DFT results

r2SCAN+rVV10 run on SiO(SO₃) [I-4] finished: energy of formation = -1.96 eV/atom
r2SCAN+U run on MgTi2O4 [P41] finished: net moment = 0.00 μB/atom
r²SCAN run on NaLuMg₆S₈ [P-3m1], temperature: 300 finished: lattice thermal conductivity along c at 300 K by the Boltzmann equation in r2SCAN = 2.00 W/(m K)
r²SCAN run on ordered In₀.₅Ga₁.₅O₃ [Cm] finished: density = 5.97 g/cm³, energy above competing phases = 96 meV/atom, cohesive energy = 4.73 eV/atom
LDA run on SrAlSn [P3m1] finished: shear modulus = 33 GPa, Young's modulus = 79 GPa
HSE run on La₃MnON₄ [I4/mcm] finished: theoretical least direct gap = 1.27 eV
r²SCAN run on Ag₂MgGeS₄ [I-42m] finished: energy of formation = -0.63 eV/atom
Boltzmann equation in PET-MAD, on a structure that the potential relaxed and DFT didn't run on LiMgAlF6 [R3], temperature: 300 finished: mean lattice thermal conductivity at 300 K by the Boltzmann equation in a learned potential = 6.22 W/(m K), lattice thermal conductivity in its best direction at 300 K by the Boltzmann equation in a learned potential = 6.61 W/(m K), lattice thermal conductivity in its worst direction at 300 K by the Boltzmann equation in a learned potential = 6.02 W/(m K), ratio of the best direction's lattice thermal conductivity to the worst's at 300 K by the Boltzmann equation in a learned potential = 1.10, mean lattice thermal conductivity with one isotope of each element at 300 K by the Boltzmann equation in a learned potential = 6.24 W/(m K), mean width of the phonons, as a share of their frequency, at 300 K by the Boltzmann equation in a learned potential = 2.80 %
r²SCAN run on Y₂MnO₅ [C2/m] finished: shear modulus = 66 GPa, Young's modulus = 173 GPa
r²SCAN run on ordered LiIn₀.₅Al₀.₅ [R-3m] finished: ratio of the second-greatest to the greatest of the three principal plasma energies = 0.90, share of sunlight that a flat surface absorbs = 41 %, transmittance of daylight through a film 10 nm thick = 10 %, plasmonic quality −ε1/ε2 at 250 nm = 2.53, reflectance at 250 nm = 79 %, contrast of the reflectance between polarisations at 250 nm = 0 points
r²SCAN run on M'-type dysprosium tantalate finished: energy of formation = -3.59 eV/atom
r²SCAN run on CsKPdC₂ [P4₁2₁2] finished: density = 3.77 g/cm³, energy above competing phases = 29 meV/atom, cohesive energy = 4.20 eV/atom
r2SCAN+DMFT at 600 K with no U on the anions run on NbMoO4 [P-421m], double counting: following, bands: r2scan, kelvin: 600, wavelength: 633 finished: solar absorptance of a 200 nm film by DMFT = 76 %
r2SCAN+U run on Cs₂Li₃VO₄ [Ibam] finished: density = 4.39 g/cm³, energy above competing phases = 81 meV/atom
r²SCAN run on ordered Mg₀.₅Zn₀.₅O [P3m1] finished: volume = 11.8 Å³/atom
r2SCAN+rVV10 run on Zn2SnS2Cl4 [P-4m2] finished: shear modulus = 12 GPa, Young's modulus = 30 GPa
r²SCAN run on rhodium ditelluride [Pnma] finished: shear modulus = 36 GPa, Young's modulus = 92 GPa
HSE run on praseodymium oxytelluride [I4/mmm] (remark: 4f levels left out) finished: theoretical least direct gap = 2.99 eV
Boltzmann equation in PET-MAD, on a structure that the potential relaxed and DFT didn't run on LaMoN₃ [Pna2₁], temperature: 300 finished: mean lattice thermal conductivity at 300 K by the Boltzmann equation in a learned potential = 4.81 W/(m K), lattice thermal conductivity in its best direction at 300 K by the Boltzmann equation in a learned potential = 5.28 W/(m K), lattice thermal conductivity in its worst direction at 300 K by the Boltzmann equation in a learned potential = 3.98 W/(m K), ratio of the best direction's lattice thermal conductivity to the worst's at 300 K by the Boltzmann equation in a learned potential = 1.33, mean lattice thermal conductivity with one isotope of each element at 300 K by the Boltzmann equation in a learned potential = 4.83 W/(m K), mean width of the phonons, as a share of their frequency, at 300 K by the Boltzmann equation in a learned potential = 2.02 %
HSE run on CaYTa2O3N3 [R3] finished: net moment = 0.00 μB/atom
Boltzmann equation in PET-MAD, on a structure that the potential relaxed and DFT didn't run on potassium orthostannate [C2/c], temperature: 300 finished: mean lattice thermal conductivity at 300 K by the Boltzmann equation in a learned potential = 1.12 W/(m K), lattice thermal conductivity in its best direction at 300 K by the Boltzmann equation in a learned potential = 1.17 W/(m K), lattice thermal conductivity in its worst direction at 300 K by the Boltzmann equation in a learned potential = 1.05 W/(m K), ratio of the best direction's lattice thermal conductivity to the worst's at 300 K by the Boltzmann equation in a learned potential = 1.12, mean lattice thermal conductivity with one isotope of each element at 300 K by the Boltzmann equation in a learned potential = 1.13 W/(m K), mean width of the phonons, as a share of their frequency, at 300 K by the Boltzmann equation in a learned potential = 6.30 %
r²SCAN run on Pt₁₀Zn₇Ga₃ [Pmm2], (120) face finished: surface energy = 1.23 J/m2
r²SCAN run on Rb3Y2ScSe3S3 [C2/m] finished: shear modulus = 28 GPa, Young's modulus = 68 GPa
r2SCAN's bands fitted to HSE06's (with spin-orbit coupling) run on CdAs₄ [P4₁2₁2], temperature: 300, bands: hse06, carriers: holes, doping: 19 finished: band gap of the bands used, in HSE06 with spin-orbit coupling = 0.93 eV
r²SCAN run on Zr₄Mo [C2/m] finished: ratio of the second-greatest to the greatest of the three principal plasma energies = 0.74, share of sunlight that a flat surface absorbs = 36 %, transmittance of daylight through a film 10 nm thick = 23 %, plasmonic quality −ε1/ε2 at 633 nm = 0.29, reflectance at 633 nm = 61 %, contrast of the reflectance between polarisations at 633 nm = 6 points
Boltzmann equation in r2SCAN+D4 run on hafnium dichloride [P6₃/mmc], temperature: 300 finished: mean lattice thermal conductivity in r2SCAN with dispersion forces at 300 K = 45.3 W/(m K), lattice thermal conductivity in its worst direction at 300 K by the Boltzmann equation in r2SCAN = 0.91 W/(m K), ratio of the best direction's lattice thermal conductivity to the worst's at 300 K by the Boltzmann equation in r2SCAN = 73.80, mean width of the phonons, as a share of their frequency, at 300 K by the Boltzmann equation in r2SCAN = 0.36 %, share of the lattice thermal conductivity that is tunnelling between modes at 300 K by the Boltzmann equation in r2SCAN = 0.11 %
r²SCAN run on Ca₄Mn₄Sn₃Sb [P4mm] finished: density = 4.76 g/cm³, energy above competing phases = 38 meV/atom, cohesive energy = 3.37 eV/atom, states at Fermi level = 0.53 per eV per atom
r²SCAN run on FeC2 [P-6m2] finished: volume = 7.6 Å³/atom
r²SCAN run on MgIrIn [P4₂/mnm] finished: net moment = 0.00 μB/atom
r2SCAN+rVV10 run on Ba₂HfTe₂Se₂ [Pbam] finished: energy of formation = -1.83 eV/atom
r²SCAN run on TaW₃ [Fm-3m] finished: net moment = 0.00 μB/atom
r²SCAN run on Ca₂CrRe₂O₁₂ [Pba2] finished: shear modulus = 20 GPa, Young's modulus = 50 GPa